Computed values

Within DFT-r2SCAN, the 197Au Mössbauer spectrum of Sr2MgAu2 (space group P4/mbm) is found to have a ΔEQ(Au) of 1.80 mm/s, a Vzz at the Au nucleus of 16.3 ×10²¹ V/m² and an EFG asymmetry parameter η at the Au site of 0.51.

YNb₆Cl₁₈ (space group R3̄) was studied in r2SCAN+rVV10, where its formation energy from the elements equals -1.80 eV/atom.

A P-on-Si substitution (P_Si) in MnAlSi (space group I4mm) (in the growth limit that most favours this defect) was studied in r2SCAN with HSE06 band edges (remark: further charges may be stable), where its formation energy (EF = Eg/2) equals 1.11 eV.

La₃PdCu₃ (space group Imm2) was studied in DFT-r2SCAN, where its Fermi-level density of states equals 0.73 per eV per atom and its band value of the electronic specific heat coefficient equals 11.97 mJ/(mol K²).

LaMnAs₂ (space group I4/mmm) was studied in r2SCAN+SOC, where its m_orb(Mn) for M ∥ c equals 0.031 μB and its local orbital moment on Mn for spin quantisation along the a axis equals 0.023 μB.

Sr₂TiTaO₆ (space group P4/mmm) was studied in DFT-r2SCAN, where its AFM–PM transition temperature TN equals 219 K.

Within DFT-HSE06, Zr6RuBr15 (space group Im-3m) is found to have a calculated band gap Eg of 0.18 eV.

SrPtZn₂Ge (space group Imm2) was studied in DFT-r2SCAN, where its Vzz at the Pt nucleus equals -6.85 ×10²¹ V/m² and its EFG asymmetry parameter η at the Pt site equals 0.17.

Within r2SCAN+SOC, CrRh4IrGa2 (space group P4/mmm) is found to have a magnetocrystalline anisotropy K of -0.53 MJ/m³ and an E_MCA of -0.37 meV per magnetic atom.

The 193Ir Mössbauer spectrum of AgIrF₆ (space group R3̄) was studied in DFT-r2SCAN, where its ΔEQ(Ir) equals 5.58 mm/s, its Vzz at the Ir nucleus equals 36.0 ×10²¹ V/m² and its EFG asymmetry parameter η at the Ir site equals 0.15.

FeNbO₄ (space group C2/m) was studied in r2SCAN+SOC, where its magnetocrystalline anisotropy K equals 0.14 MJ/m³ and its E_MCA equals 0.067 meV per magnetic atom.

Within r2SCAN with HSE06 band edges, a Nb-on-Hf substitution (Nb_Hf) in LaCuHf₂N₄ (space group Cmcm) is found to have a (0/+) charge transition level above the VBM of 0.92 eV and a (0/+) charge transition level below the CBM of 0.09 eV.